DFT results

We ran r2SCAN+rVV10 on a Mg (0001)/Ta$_2$Si (101) (CuAl2 structure) stack and found that its work of separation (WoS) is 2.38 J/m², its work of adhesion (capped at twice the metal surface energy) is 1.33 J/m², its contact angle is 0 deg and its interfacial distance is 2.08 Å.

We ran r2SCAN+rVV10 on rhombohedral GeTe (11$\bar{2}$0)/LiZnN (110) and found that its work of interfacial separation is 1.13 J/m², its closest atomic contact across the interface is 1.85 Å and its interfacial dipole is 1.49 eV.

When a Zn (0001)/SrHfO$_3$ (001) (orthorhombic perovskite structure) stack is calculated with r2SCAN+rVV10 (remark: this method failed a lab check: a work of adhesion's change between two substrates), the work of separation (WoS) is 0.85 J/m², the work of adhesion (capped at twice the metal surface energy) is 0.85 J/m² and the contact angle is 62 deg.

We ran r2SCAN+rVV10 on B$_2$O$_3$ (01$\bar{1}$1)/cubic CdSe (110) and found that its work of interfacial separation is 0.19 J/m², its closest atomic contact across the interface is 3.12 Å and its interfacial dipole is -0.21 eV.